Computed values

According to r2SCAN, the (001) Ba2ZnB6O12 surface (P-1, triclinic) (outermost layer Zn, subsurface O, from the bulk band edges) has an ionization energy of 6.01 eV.
According to r2SCAN, a neutral vacancy on the Sb sublattice in PbSb2O6-type SrSb2O6 (P-31m, trigonal) (in the antimony-rich limit) has a formation energy before relaxation of 13.76 eV and a change in net magnetisation of 1 μ_B.
According to r²SCAN with HSE06 band edges, F on S's site in Ag2Al2SeS3 (C2) (site 4c at 0.25 0.27 0.7, in the growth that favours it most) has a formation energy (E_F = E_g/2) of 1.54 eV.
According to r²SCAN with HSE06 band edges, Bi on Zn's site in Bi6ZnO7(PO4)2 (C2) (in the growth that favours it most) (remark: further charges may be stable) has a formation energy (E_F = E_g/2) of 0.08 eV.
According to r²SCAN with HSE06 band edges, N substituting for O in La6WO12 (R-3, rhombohedral) (18f site at (0.04, 0.86, 0.89)) has a no. of unpaired e⁻ (charge +3) of 0.00, a no. of unpaired e⁻ (charge +2) of 1, a no. of unpaired e⁻ (charge +1) of 0.00 and a no. of unpaired e⁻ (charge -1) of 0.00.
According to r2SCAN, the (001) La2Ni2Zn surface (Immm, orthorhombic) (outermost layer La, subsurface Ni2Zn) has an electron work function of 2.30 eV.
At the r2SCAN level, the (101) YPd5Ga2 surface (I4/mmm, tetragonal) (outermost layer a half layer of Pd, subsurface Pd and Ga) shows a specific surface energy of 1.45 J m⁻².
At the r²SCAN with HSE06 band edges level, Dy substituting for In in ordered In0.25Ga0.75N (Cm, monoclinic) (μ_i fixed by the host's decomposition phases) shows a formation energy (E_F = E_g/2) of 1.19 eV.